Simulation summary

formula & case & theory & remark & isotropic part of the 27Al hyperfine tensor at the atom with the largest spin, charge state -1 [MHz] \\
\hline
SiO$_{2}$/Si(001) (model 3) & Si dangling bond (backed by three Si, a centre of the Pb family) with Al in place of the Si near the interface, 0.9 Å deep in Si, measured from interface 1 & DFT-HSE06 & one site in one model; this method missed its lab check & 556.6 \\